Computed values

compound & system & functional & remark & E$_{TS}$ relative to the separated reactants [eV] \\
\hline
aminated monoclinic HfO2(001), with 3.8 bridging NH2 and 3.8 bridging OH per nm² & reaction N-H* + Ru(EtCp)2 → N-Ru(EtCp)* + EtCpH (Ru(EtCp)2 = bis(ethylcyclopentadienyl)ruthenium), 1.06 nm² cell & HSE06-D3(BJ)//r²SCAN+rVV10 & r2SCAN+rVV10 missed its lab check on barriers; the slab has a lower form & 1.42 \\
Cu (100), bare & reaction Ru(tmm)(CO)3 → C7H5O3Ru* + H* (by C-H scission; Ru(tmm)(CO)3 = tricarbonyl(trimethylenemethane)ruthenium), 1.01 nm² cell & r²SCAN+rVV10 & this method missed its lab check on barriers & -0.39 \\